Computed values

Compound & Symmetry & Case & Theory & Distance between the Ga-N neighbours that the load stretches most (at 12.5% tensile strain) [Å] & Distance between the Ga-N neighbours that the load stretches most (at 13.2% tensile strain) [Å] & Distance between the Ga-N neighbours that the load stretches most (at 13.8% tensile strain) [Å] & Distance between the Ga-N neighbours that the load stretches most (at 14.4% tensile strain) [Å] & Distance between the Ga-N neighbours that the load stretches most (at 15% tensile strain) [Å] \\
\hline
gallium nitride (GaN) & P63mc & wurtzite phase, tensile loading along [0001] at a fixed pressure of −2 GPa, remaining stresses relaxed, stress and strain measured from the hydrostatically loaded crystal & r2SCAN & 2.210 & 2.236 & 2.261 & 2.288 & 2.321 \\